First-principles data

monoclinic Fe3C4H6S3 (space group C2/m), double counting: fixed, bands: pbesol, kelvin: 600
functional: PBEsol+DMFT at 600 K with a fixed double counting, paramagnetic
PM-state E_gap (DMFT): 0.0 eV
DMFT quasiparticle mass enhancement m*/m_b: 1.44
DMFT-calculated electronic heat capacity coefficient per f.u.: 9.9 mJ/(mol K²)
DMFT long-time local moment along one axis in the paramagnetic state, maximum over sites: 0.26 Bohr magnetons
largest instantaneous local magnetic moment along one axis from DMFT: 1.80 Bohr magnetons

orthorhombic Mn5Ge (manganese germanide) (space group Cmmm)
functional: r2SCAN meta-GGA
G-modulus: 51 GPa
E-modulus: 123 GPa